Calculated properties

Ca2W2N5 in No. 12; PET-OMAD-S (machine-learned potential); minimum optical phonon frequency ω_min at the Γ point (imaginary modes negative): 36.93 cm^-1
MnFe4Ni3 in No. 5; MEAM (force field); minimum optical phonon frequency ω_min at the Γ point (imaginary modes negative): 111.6 cm^-1
Y2TiIrSi2 in No. 115; PET-OMat-S (machine-learned potential); minimum optical phonon frequency ω_min at the Γ point (imaginary modes negative): 87.81 cm^-1
HZn2PSe5 in No. 2; SevenNet-0 (machine-learned potential) (remark: doubtful: it relaxed to a cell whose proportions differ from the given one's by over 8%); minimum optical phonon frequency ω_min at the Γ point (imaginary modes negative): 26.46 cm^-1
Bi4P2Se3 in No. 164; MACE-MPA-0+D3(BJ) (machine-learned potential); minimum optical phonon frequency ω_min at the Γ point (imaginary modes negative): 24.34 cm^-1
CuPt-ordered GaP0.5As0.5, at p = 0.5 GPa; CHGNet 0.3.0 (machine-learned potential); minimum optical phonon frequency ω_min at the Γ point (imaginary modes negative): 49.89 cm^-1
Pt5CuAl4 in No. 123; BEEF-vdW; minimum optical phonon frequency ω_min at the Γ point (imaginary modes negative): 45.56 cm^-1
AlSe (aluminum monoselenide), freestanding sheet, in-plane strain: -2%, biaxial; MACE-MPA-0 (machine-learned potential); minimum optical phonon frequency ω_min at the Γ point (imaginary modes negative): 61.68 cm^-1
TaRuNiPt in No. 47; SevenNet-0 (machine-learned potential); minimum optical phonon frequency ω_min at the Γ point (imaginary modes negative): 76.08 cm^-1
InPS2Se2 in No. 1; r2SCAN meta-GGA; minimum optical phonon frequency ω_min at the Γ point (imaginary modes negative): 62.47 cm^-1; mean electronic dielectric constant ε_∞: 5.707; mean long-wavelength refractive index: 2.389
AlPO2Se2 in No. 1; MACE-MPA-0 (machine-learned potential); minimum optical phonon frequency ω_min at the Γ point (imaginary modes negative): 62.99 cm^-1
CClN in No. 107; rVV10; minimum optical phonon frequency ω_min at the Γ point (imaginary modes negative): 130.1 cm^-1
ZrWSn2S8 in No. 12; PET-OMAD-S (machine-learned potential); minimum optical phonon frequency ω_min at the Γ point (imaginary modes negative): 25.14 cm^-1
Ru6Al4CuNi in No. 156; PET-OMat-S (machine-learned potential); minimum optical phonon frequency ω_min at the Γ point (imaginary modes negative): 26.91 cm^-1
SrWF6 in Fm-3m; r2SCAN meta-GGA; minimum optical phonon frequency ω_min at the Γ point (imaginary modes negative): 27.13 cm^-1
Sc3As2S in No. 194; PET-OMat-S (machine-learned potential); minimum optical phonon frequency ω_min at the Γ point (imaginary modes negative): 55.44 cm^-1